Calculated properties

formula & space group & theory & remark & B$_0$ [GPa] \\
\hline
MgCdZnO3 & C2/m & SevenNet-0 (machine-learned potential) & - & 136 \\
tetragonal Ag$_4$HfMg$_5$ & P4/mmm, tetragonal & DFT-PBEsol & - & 74 \\
tetragonal CoYSb$_2$ & P4/nmm, tetragonal & DFT-PBEsol & - & 84 \\
tetragonal Al$_4$Co$_2$TaTi & P4mm, tetragonal & DFT-PBEsol & - & 140 \\
orthorhombic ordered AlP$_{0.8}$Sb$_{0.2}$ & Imm2, orthorhombic & DFT-PBEsol & - & 78 \\
monoclinic Mo$_8$NbTa$_2$ & C2/m, monoclinic & DFT-PBEsol & - & 258 \\
tetragonal Fe$_2$La$_3$B$_2$N$_3$ & I4/mmm, tetragonal & PET-OMat-S (machine-learned potential) & - & 135 \\
rhombohedral Co$_8$NbZr$_3$ & R3m, rhombohedral & PET-OMat-S (machine-learned potential) & - & 172 \\
cubic Pb$_3$ZnS$_4$ & Pm-3m, cubic & DFT-PBEsol & - & 63 \\
triclinic Hg$_4$AuAg$_3$S$_4$ & P-1, triclinic & DFT-r2SCAN & - & 28 \\
Ag2CdSiS3Te & Cm & DFT-PBEsol & - & 55 \\
tetragonal AgSc$_3$CdMg & I4/mmm, tetragonal & DFT-HSE06 & - & 68 \\
rhombohedral W$_3$Nb$_4$ & R-3m, rhombohedral & MACE-MPA-0 (machine-learned potential) & - & 258 \\
monoclinic ZnCdMgS$_3$ & Cm, monoclinic & SevenNet-0 (machine-learned potential) & - & 58 \\
MgMnSi & P4/nmm & MACE-MPA-0 (machine-learned potential) & - & 82 \\
cubic Ti$_3$Te & Pm-3n, cubic & DFT-r2SCAN & - & 125 \\
In5Cl3I2 & C2/m & DFT-PBEsol & doubtful: it relaxed to a cell whose proportions differ from the given one's by over 8% & 14 \\
La6IrSn2 & P-62m & DFT-PBEsol & - & 54 \\
MgCdHgTe3 & Cm & MACE-MPA-0 (machine-learned potential) & - & 34 \\
Co2Pt2Ni3 & I4/mmm & DFT-PBEsol & - & 244 \\
cubic AgHf$_3$ & Pm-3n, cubic & PET-OMAD-S (machine-learned potential) & - & 112 \\
orthorhombic Ni$_5$Rh$_3$Ag & Fmm2, orthorhombic & PET-OMat-S (machine-learned potential) & - & 178 \\
orthorhombic ordered Ta$_{0.5}$Nb$_{1.5}$Ga & Amm2, orthorhombic & PET-OMAD-S (machine-learned potential) & - & 158 \\
tetragonal Au$_5$YLa$_4$ & P4/mmm, tetragonal & SevenNet-0 (machine-learned potential) & - & 68 \\